Simulation summary

## Ru$_5$Ta (Cmmm)
DFT (r2SCAN) results
ε$_2$^inter(3 eV): 30
ε$_2$^inter(5 eV): 11

## Zn$_3$Ag$_2$ (Immm)
DFT (r2SCAN) results
mean atomic volume: 15 Å³ per atom

## RhCeSi$_3$ (I4mm)
DFT (r2SCAN) results
spectral width of the indefinite-permittivity range: 0.00 eV
average interband dielectric loss factor ε″ over the 800–2500 nm band: 37

## Bi$_2$CdFr$_4$ (R$\bar{3}$m)
r²SCAN+rVV10 results
calculated direct band gap: 0.62 eV
calculated band-gap energy (incl. SOC): 0.20 eV
calculated direct band gap with SOC: 0.20 eV

## Co2Ir3 (R-3m)
DFT (r2SCAN) results
calculated band-gap energy (incl. SOC): 0.00 eV

## La2MgRu2 (C2/c)
DFT (r2SCAN) results
bulk modulus B$_0$: 62 GPa

## Cu2InGeTe4 (I-42m)
r²SCAN+rVV10 results
mean Bader charge on copper atoms: 0.21 e
mean Bader charge on indium atoms: 0.77 e
mean Bader charge on germanium atoms: 0.41 e
mean Bader charge on tellurium atoms: -0.40 e

## Sr2EuAsCl3 (P4/mmm)
r²SCAN+rVV10 results
nearest-neighbour Eu–As distance: 3.00 angstrom
nearest-neighbour Sr–Cl distance: 3.00 angstrom

## Ti$_8$MgO$_{16}$ (P1)
r²SCAN+U results
nearest-neighbour Ti–O distance: 1.84 angstrom
nearest-neighbour Mg–O distance: 1.92 angstrom

## Au$_2$Pd$_6$Y (P4$_2$/mnm)
DFT (r2SCAN) results
450 nm reflectance: 46 %
550 nm reflectance: 53 %
633 nm reflectance: 54 %
650 nm reflectance: 54 %

## LaMgZn10 (Pmmm)
DFT (r2SCAN) results
bulk modulus B$_0$: 79 GPa

## Nb$_2$ScBa$_3$O$_9$ (P$\bar{3}$m1)
DFT (r2SCAN) results
ε$_2$^inter(0.5 eV): 0.41
ε$_2$^inter(0.75 eV): 0.10
ε$_2$^inter(1 eV): 0.05
ε$_2$^inter(1.25 eV): 0.37
ε$_2$^inter(1.5 eV): 0.67
ε$_2$^inter(2 eV): 0.14